the gas-phase dissociative ionization e⁻ + Hdmap → dmap⁺ (rearranged) + H + 2 e⁻ (parent molecule: 1-dimethylamino-2-propanol, dmap: 1-dimethylamino-2-propoxyl radical) was studied in r²SCAN-D4//ωB97X-D3(BJ), where its thermochemical threshold Eth(0 K) equals 9.19 eV.

the gas-phase dissociative electron attachment e⁻ + ZrCp(NH2) → Zr(NH2) + Cp⁻ was studied in PBE0-D3(BJ)//ωB97X-D3(BJ) (remark: not checked against measurements; a ground state's spin is unsure), where its thermochemical threshold Eth(0 K) equals 2.93 eV.

CaAu (Cmcm, No. 63) (r2SCAN-relaxed structure, a < c < b) was studied in PBEsol + Boltzmann transport with a constant mean free path (remark: the same calculation in r2SCAN missed its lab check; a component's sign depends on the scattering that is assumed), where its ordinary Hall effect (OHE) coefficient in a weak a-axis magnetic field at 295 K (negative for electrons) equals -0.368 ×10⁻¹⁰ m³/C, its ordinary Hall coefficient R0 at 295 K in a weak field parallel to b (negative for electron-like carriers) equals 0.417 ×10⁻¹⁰ m³/C, its ordinary Hall coefficient R0 in the low-field limit (T = 295 K, H ∥ c, negative for electrons) equals -1.70 ×10⁻¹⁰ m³/C and its low-field ordinary Hall constant at 295 K, averaged over field directions (positive if hole-like) equals -0.551 ×10⁻¹⁰ m³/C.

Within rev-vdW-DF2, the band of the bend of OH bonded to two Al (the higher in wavenumber of 2 such; 21 modes per cell) on hydroxylated α-Al2O3(0001) (15.3 bridging OH/nm²) (1.4 nm² surface cell) (remark: not checked against measurements) is found to have an infrared intensity per cell for polarization perpendicular to the surface of 200 km/mol.

A C atom (in C4CrO4; bonded to O and Cr, and to Ru of the surface) of reacted Cr(CO)6 (split into C4CrO4 (on Ru) and 2 × CO (on Ru)) on clean (0001) surface of ruthenium (coverage = 0.99/nm2) was studied in r²SCAN on r²SCAN+rVV10 geometries (remark: other products may be lower), where its ground-state QTAIM charge of C equals 0.57 e, its C Bader charge (core-hole state, incl. hole charge) equals -0.10 e and its increase in the adsorbate's Bader electron population with the core hole (an overestimate of the charge transfer) equals 1.04.

Within r²SCAN+rVV10//rev-vdW-DF2, Rh(CH3NC(CH3)NCH2)(CO)2/Rh(111) (remark: the same calculation in rev-vdW-DF2 missed its lab check; a bond is so stretched that an adsorbate may be little more than its pieces; a ligand is bound by another atom than usual; the slab's lower magnetic state isn't used) is found to have a formation energy (reference states: Rh(s), CH4(g), NH3(g), H2O(g), H2(g)) of 6.42 eV.

Within HISS, Si dangling bond with two N and one O back bonds near the Si(001)/Si2N2O interface (3.4 Å into the amorphous Si2N2O from interface 2, total charge 0, reaction: Si-H + HF → Si-F + H2) (remark: one path at one site in one model; not checked against measurements) is found to have an energy of the transition state with respect to a lone neutral passivated site and a free HF molecule of 1.90 eV, a final-state energy minus the summed energies of the separate neutral passivated site and gas-phase HF molecule of -0.54 eV and a reaction energy at infinite separation of reactants and products of -0.81 eV.

CF3⁻ formation through loss of neutral CH3 in DEA to gaseous CH3CF3 (parent molecule: 1,1,1-trifluoroethane) was studied in B2GP-PLYP-D3(BJ)//ωB97X-D3(BJ) (remark: not checked against measurements), where its thermochemical threshold Eth(0 K) equals 2.60 eV.

The Pt interstitial in w-AlN (using elemental reference phases for the atomic chemical potentials) was studied in HSE (remark: a lower state may be missing; not converged with the cell's size; a hybrid suits this metal reservoir poorly; not checked against measurements), where its formation energy at the VBM for charge state -2 equals 17.75 eV.

A C interstitial in 4H-SiC (P6_3mc, No. 186) (ground-state configuration in each charge state) was studied in HSE (remark: the spin is unsure; not checked against measurements), where its ΔEf (q = 0) at a hydrostatic volume change ΔV/V0 = -1.5% equals 289 meV, its ΔEf (q = 0) at a hydrostatic volume change ΔV/V0 = +1.5% equals -281 meV, its change in defect formation energy at -2% biaxial strain in the (001) plane for charge state 0 equals 704 meV, its change in defect formation energy at +2% biaxial strain in the (001) plane for charge state 0 equals -721 meV, its strain-induced shift in formation energy for the lowest-energy defect orientation, uniaxial stress along [100], -1% strain, q = 0 equals 38 meV and its strain-induced shift in formation energy for the lowest-energy defect orientation, uniaxial stress along [100], +1% strain, q = 0 equals -198 meV.

Random substitution of rhodium by silicon in RhSi (Pnma, No. 62) (c = 6.0/100 per lattice site, or 12% relative to Rh sites only) was studied in GGA-PBEsol (remark: a cell changed shape, which a film might not allow), where its volumetric mass density equals 7.31 g/cm3 and its ΔV/V0 vs. the defect-free crystal with equal site count (uncertainty ≥ 0.5 percentage points) equals 2.7 %.

Within scalar-relativistic r²SCAN, the H–Re pair (neutral atoms, isolated) (lowest electronic state identified) is found to have an energy of the next electron configuration found above the lowest at 0.3 Å separation of 0.53 eV, an energy of the next electron configuration found above the lowest at 0.35 Å separation of 0.63 eV, an energy of the next electron configuration found above the lowest at 0.4 Å separation of 0.73 eV, an energy of the next electron configuration found above the lowest at 0.45 Å separation of 0.79 eV, an energy of the next electron configuration found above the lowest at 0.5 Å separation of 0.81 eV and an energy of the next electron configuration found above the lowest at 0.6 Å separation of 0.79 eV.

Ni_6 on the (101) surface of α-cristobalite SiO2 bearing 4.9 F atoms per nm² (energetically preferred flat adsorption geometry) was studied in r²SCAN+rVV10 (remark: the flat form isn't level), where its minimum Ni-Ni interatomic distance in the cluster equals 2.21 Å, its shortest distance to a surface O atom equals 1.94 Å, its Q_Bader of the cluster equals 0.64 e, its Hirshfeld net spin population N↑ − N↓ of the cluster equals 6.1 μB and its cluster–substrate binding energy excluding the relaxation of the detached cluster (positive = bound) equals 1.08 eV.

Ti at the Σ11 (332)[1-10] STGB in bcc Mo (one solute per 0.93 nm² of boundary area) was studied in GGA-PBEsol (remark: the same calculation in r2SCAN missed its lab check), where its segregation energy at the preferred site with respect to the substitutional position in bulk Mo (negative = exothermic) equals 0.13 eV.

An H atom (neighbours Ga at 1.69 Å (which has 4 O), In at 2.21 Å (5 O); nearest O at 2.42 and 2.55 Å) at an O vacancy holding two H (charge +2; as one H on metal and a hydroxyl; the missing O was bonded to 1 In and 2 Ga; nearest metals Ga at 1.9 Å, Ga at 2.1 Å, In at 2.3 Å, Zn at 2.9 Å and Zn at 3.1 Å) in amorphous InGaZnO4 was studied in r²SCAN (remark: such values missed their lab check, which had only other elements; a learned potential made the glass; includes a lasting rearrangement of the glass), where its C_Q(²H) equals 0.054 MHz and its ηQ equals 0.22.

A surface Ir atom (bonded to 9 Ir, and to Cl and Hf of the adsorbate; 0.1 Å above the adsorbate-free surface's top heavy atom) beside the adsorbed product of the step HfCl4 → HfCl3* + Cl* on bare Ir(111) (coverage 0.98 per nm²) was studied in r²SCAN on r²SCAN+rVV10 geometries (remark: the product may have lower forms), where its ground-state QTAIM charge of Ir equals -0.01 e and its Ir Bader charge (core-hole state, incl. hole charge) equals -0.15 e.

An O atom (bonded to 2 Ga and 1 Zn at 1.81 to 2.05 Å) in amorphous Ga-Zn oxide (Ga:Zn = 2:1) (defect-free, quenched sample 2) was studied in r²SCAN (remark: such values missed their lab check; a learned potential made the glass), where its C_Q (e²qQ/h) of ¹⁷O equals -5.07 MHz and its ηQ equals 0.71.

Within LAK on r²SCAN geometries, an O atom (bonded to 2 In and 1 Ga; to 1 In, 1 Ga and 1 Zn without the defect; 2.78 Å from the defect) at interstitial H (charge +1; as a hydroxyl; nearest metals Ga at 2.5 Å, Ga at 2.5 Å, In at 2.6 Å, Ga at 2.9 Å and Ga at 3.3 Å) in amorphous In-Ga-Zn oxide (In:Ga:Zn = 1:2:1) (remark: such values missed their lab check; a learned potential made the glass) is found to have a C_Q (e²qQ/h) of ¹⁷O of 5.25 MHz.

Within LDA, anatase TiO2 with 6 Ti replaced by Zr in a supercell of 8 formula units (single quasi-random supercell, zero stress) (remark: the same calculation in r2SCAN+rVV10 missed its lab check; these methods wrongly put other TiO2 phases below rutile) is found to have an energy relative to rutile of -38.3 meV per formula unit.

Re replacing Sn in tetragonal rutile SnO2 (charge +3, atom: Sn with 6 O at 2.02 to 2.23 Å, 3.2 Å from the defect) was studied in r²SCAN, where its Sn Bader charge q (ground state) equals 2.56 e and its defect-induced change in the Bader charge on tin equals -0.02 e.

The reaction C6H11O* + H2O → C6H12O + OH* at a full inhibitor layer of 3-hexyne (bound by hexyne + H* → C6H11*; 2.5 per nm²) on amorphous HfO2 with 6.7 OH/nm² (1.19 nm² surface unit cell, gas-phase pressure of 10 Pa) was studied in transition-state theory on r²SCAN+rVV10 (remark: this method missed its lab check on layers' densities and losses; one patch of a glass that a learned potential made), where its common logarithm of the net per-site reaction rate in s⁻¹ at 150 °C, competition from other reactions ignored equals 0.7, its common logarithm of the net per-site reaction rate in s⁻¹ at 250 °C, competition from other reactions ignored equals 1.7, its common logarithm of the net per-site reaction rate in s⁻¹ at 350 °C, competition from other reactions ignored equals 1.9 and its common logarithm of the net per-site reaction rate in s⁻¹ at 450 °C, competition from other reactions ignored equals 1.9.

Within HSE, a B interstitial in c-BN (charge 0, spin 1/2, about C2v symmetry, nucleus: N with 3 B at 1.28 to 1.43 Å, with the most spin) is found to have an isotropic part of the nitrogen-14 hyperfine tensor of 20.0 MHz, a nitrogen-14 anisotropic hyperfine parameter (A∥ − a)/2 of 28.7 MHz, a quadrupolar coupling constant CQ for nitrogen-14 of -2.60 MHz, a quadrupolar asymmetry parameter ηQ of 0.38, a spin density integrated over the atom's Voronoi cell of 0.472 electrons and a PAW-sphere s spin population of the atom of 0.013 electrons.

an adlayer of Me-amd on Ni/Si-terminated NiSi(010) (axes b < a < c) (1.16 nm² cell, Me-amd: N,N'-dimethylacetamidinate) was studied in rev-vdW-DF2 (remark: at best metastable in rev-vdW-DF2; a forced packing, past saturation), where its work function of the adsorbate-covered surface at 4.3 per nm² equals 2.28 eV and its Bader net charge per adsorbed species (mean) at 4.3/nm² equals -0.90 e.

ZnO (P63mc) at a doping level of 2.6×10²¹ cm⁻³ (6.25% substitution of Zn by Mo) (periodic dopants in the neutral charge state, lattice vectors of the r2SCAN-relaxed undoped host, spin-orbit effects omitted) was studied in r²SCAN (remark: not checked against measurements), where its energy shift on doping of the lowest component of the split valence band maximum in the majority-spin channel equals -0.039 eV, its spectral weight w of the lowest-lying sublevel of the majority-spin valence-band edge equals 69 %, its doping-induced shift of the second-lowest level of the split valence band edge (majority spin) equals 3.072 eV and its VBM spectral weight in the second lowest of its split levels (majority spin) equals 8 %.